First-principles data

r2SCAN+rVV10 run on α-cristobalite SiO2(101) surface with 4.9 single silanol groups per nm², band of the bend of OH bonded to Si (the higher in wavenumber of 2 such; 2 modes per cell) at the reacting site after the step O-SiMe3* + Sn(NMe2)4 → O-Sn(NMe2)3* + SiMe3(NMe2) (earlier: SiMe3(NMe2) binds at O-H and loses NMe2 as HNMe2), 1.6 nm² per periodic cell (remark: not checked against measurements; the product may have lower forms) finished: infrared intensity (per cell, field normal to the surface) = 7.9 km/mol